Simulation summary

## tetragonal SrRu2GeAs in I4mm, neutral point defect Sr_i, 25-site supercell, all Δμ = 0 relative to the elemental phases
r2SCAN results
energy of formation: 4.73 eV

## tetragonal WCo2Ni in I4/mmm, (100) facet, slab thickness = 7.2 Å
r²SCAN+rVV10 results
electronic density of states near the Fermi level (within about 0.2 eV): 1.368 states/eV per atom

## cubic PdSe2 in Pa-3, point defect Cd_Pd, 1-in-8 replacement
SCAN+rVV10 results
remark: doubtful: it includes the strain energy of another functional's geometry
ΔE_sub: -0.08 eV

## trigonal Nb10Sn7 in P-31m, neutral point defect Nb_i, supercell size: 34 atoms
r2SCAN results
electronic density of states near the Fermi level (within about 0.4 eV): 0.583 states/eV per atom

## γ-GeSe, point defect Sn_Ge (site 1 of 2), 1-in-16 replacement
LDA results
remark: doubtful: it includes the strain energy of another functional's geometry
ΔE_sub: -0.07 eV

## SrAgCu, (11-20) film, about 11 Å thick, with Au for the outermost Ag
PBEsol results
work function: 3.22 eV

## orthorhombic ordered W0.25Mo1.75N in Pmm2, neutral point defect Va_Mo (site 4 of 7), supercell size: 24 atoms
PBEsol results
electronic density of states near the Fermi level (within about 0.4 eV): 0.558 states/eV per atom

## tetragonal Mg2AgGaSe4 in I-42m, (100) facet, slab thickness = 6.0 Å
mBEEF results
remark: doubtful: it includes the strain energy of another functional's geometry
E_surf: 0.64 J/m2

## MgCdZnSe3 in P3m1, (11-20) surface, 4.2 Å film
r2SCAN results
VBM depth below vacuum: 6.23 eV

## SrPuO4 in R-3m, (11-20) surface, 5.8 Å film
PBEsol+SOC results
remark: doubtful: differences from other cells or methods may come from unequal k-meshes, smearings or other settings
E_surf: 0.80 J/m2

## tetragonal MgPt2Al in I4/mmm, (100) facet, slab thickness = 4.1 Å
r2SCAN results
E_surf: 1.45 J/m2

## CrRu2 in C2/m, (100) surface, 4.6 Å film
v2-sregTM results
work function: 4.44 eV

## tetragonal CaNiSi3 in I4mm, (100) facet, slab thickness = 6.1 Å
PBEsol results
work function: 4.14 eV

## ilmenite-type ZnTiO3 in R-3, Zn-site vanadium, with 7.14% vanadium
HSE06 results
unit-cell parameter a: 5.069 Å
unit-cell edge length c: 13.92 Å
average distance from the dopant site to its 6 nearest neighbors: 2.117 Å
relative variation of the volume per atom: 0.121 %

## monoclinic Zr4GeP2 in P2_1/m
r²SCAN+SOC results
electronic density of states near the Fermi level (within about 0.4 eV): 0.449 states/eV per atom

## tetragonal Ti2NiAl in I4/mmm
PET-OMat-S (machine-learned potential) results
lowest ω_opt(Γ) (< 0 if imaginary): 117.2 cm-1

## rhombohedral MgNi2In4 in R-3m, (10-11) facet, slab thickness = 7.4 Å
HSE06 results
remark: doubtful: it includes the strain energy of another functional's geometry
E_surf: 0.85 J/m2

## monoclinic CuIn2Se3Cl in Cm, (010) facet, slab thickness = 10.2 Å
LDA results
conduction band minimum below the vacuum level: 4.67 eV

## RhPt4 in R-3m
PBEsol results
computed Eg: 0.00 eV

## tetragonal Ir2ZnAl in P4/mmm, point defect Ag_Ir, 1-in-16 replacement
HSE06 results
electronic density of states near the Fermi level (within about 0.4 eV): 0.191 states/eV per atom

## A15 Mo3Si in Pm-3n, point defect Au_Si, 1-in-8 replacement
r2SCAN results
electronic density of states near the Fermi level (within about 0.4 eV): 0.471 states/eV per atom

## tetragonal AlBN2 in P-4m2, (100) facet, slab thickness = 4.2 Å
HSE12s results
VBM depth below vacuum: 6.19 eV

## tetragonal Rh2PdZn3 in P4/mmm, (110) facet, slab thickness = 8.4 Å
PBEsol results
remark: doubtful
electronic density of states near the Fermi level (within about 0.2 eV): 0.576 states/eV per atom

## Mn3FeB4 in Pc
r2SCAN results
electronic density of states near the Fermi level (within about 0.4 eV): 0.340 states/eV per atom
near-EF spin polarization: -22.00 %
largest single-site spin moment (m_max): 2.342 Bohr magnetons

## Sc2CF2 in P-3m1, Si substituting for C, 12.5% Si
HSE06+D3 results
computed largest Eg near the Fermi energy: 1.300 eV
computed electronic gap between occupied and empty levels: 1.300 eV

## tetragonal BiNbO4 in I4_1/a
PBEsol results
E_f: -2.16 eV/atom

## G-phase MnAl12, point defect Fe_Mn, 1-in-4 replacement
r2SCAN results
electronic density of states near the Fermi level (within about 0.4 eV): 0.274 states/eV per atom

## orthorhombic SiSe2, point defect Ir_Si, 1-in-12 replacement
optPBE-vdW results
remark: doubtful: it includes the strain energy of another functional's geometry
ΔE_sub: 2.20 eV

## trigonal MgPb2S3 in P-3m1
PBEsol results
computed largest Eg near the Fermi energy: 0.324 eV
computed electronic gap between occupied and empty levels: 0.324 eV

## monoclinic Rb2CaZn2Se4 in C2/m
r²SCAN+rVV10 results
conduction-band effective mass: 0.24 m_e

## ScSeS in C2/m, (001) surface, 15.1 Å film
r2SCAN results
conduction band minimum below the vacuum level: 4.32 eV

## orthorhombic VFe2PdPt5 in Fmm2
r2SCAN results
remark: doubtful
mean nearest-neighbour (NN) distance of platinum for a coordination number of 12: 2.759 Å